According to rSCAN, Zn substituting for Cu in BaYCuTe3 (space group Cmcm) (25% Zn) has a theoretical largest gap near E<sub>F</sub> of 0.911 eV and a theoretical energy gap between occupied and unoccupied states of 0.000 eV.

At the LDA level, Y3Sc7 (space group C2/m) (remark: doubtful: it includes the strain energy of another functional's geometry) shows a formation energy of 0.1 eV/atom.

According to HSE06, Rb2ZnPo2 (space group Ibam) has a theoretical largest gap near E<sub>F</sub> of 1.931 eV and a theoretical energy gap between occupied and unoccupied states of 1.931 eV.

At the HSEsol level, Au substituting for Sn in NiAs-type PtSn (space group P63/mmc) (1 in 16) shows a mean density of states in a window of roughly ±0.4 eV centred on E<sub>F</sub> of 0.302 states/eV per atom.